First-principles data

| formula | symmetry | theory | result |
|---|---|---|---|
| tetragonal V<sub>2</sub>In | I4/mmm | AM05 | density of states within about 0.4 eV of the Fermi energy 0.906 states/eV per atom |
| cubic CrFeSi | F-43m | PBEsol | enthalpy of formation -0.28 eV/atom |